First-principles data

r²SCAN predicts that a Ga atom (bonded to 4 O at 1.83 to 1.87 Å) in amorphous In-Ga-Zn-O (In:Ga:Zn = 1:1:4) (pristine structure from quench run 5) (remark: such values missed their lab check; a learned potential made the glass) has a ⁷¹Ga NMR quadrupolar coupling parameter C_Q of 7.9 MHz and a quadrupole asymmetry parameter η of 0.57. HSE06 predicts that Sc on Mg's site next to a vacancy of O in MgO (Fm-3m) (in its lowest form at each charge) (remark: the supercell may bias an open shell's anisotropy; not checked against measurements) has a CTL (+1/0) referenced to the valence band edge, cell volume changed hydrostatically by -1.5% of 5.732 eV, a CTL (+1/0) referenced to the valence band edge, cell volume changed hydrostatically by +1.5% of 5.685 eV, an E$_{v}$-referenced +1/0 charge-state transition energy at -2% biaxial strain in the (001) plane, most favourable orientation of 5.636 eV, an E$_{v}$-referenced +1/0 charge-state transition energy at +2% biaxial strain in the (001) plane, most favourable orientation of 5.601 eV, a thermodynamic transition level (+1/0) relative to the valence band maximum, uniaxial stress along [110] giving -1% strain, energetically preferred orientation of 5.671 eV and a thermodynamic transition level (+1/0) relative to the valence band maximum, uniaxial stress along [110] giving +1% strain, energetically preferred orientation of 5.643 eV. LAK on r²SCAN geometries gives an O atom (bonded to 4 Zn; 3.88 Å from the defect) at interstitial H (charge -1; as a hydroxyl; nearest metals Zn at 2.4 Å, Zn at 2.6 Å, Zn at 2.7 Å, Zn at 2.9 Å and Zn at 3.0 Å) in amorphous In-Zn-O with In:Zn = 1:5 (remark: such values missed their lab check; a learned potential made the glass; it may ionize in a larger cell; metals trap two of the electrons, and in HSE06 such forms are almost never as stable as charge +1) a NQCC C_Q for ¹⁷O of -1.85 MHz. HSE06 gives a substitutional vanadium impurity at the silicon site next to a vacant carbon site in 4H-SiC (P6$_{3}$mc, #186) (4H polytype, charge +1, spin 1, on the hexagonal site of C and the hexagonal site of Si, about C3v symmetry, nucleus: Si with 4 C at 1.86 to 1.90 Å, 3.09 Å from the atom with the most spin, mean of 6 alike) (remark: the isotropic part lacks core polarization) a ²⁹Si isotropic hyperfine coupling constant of -12.3 MHz and a ²⁹Si dipolar hyperfine coupling T (A∥ = a$_{iso}$ + 2T) of -0.65 MHz.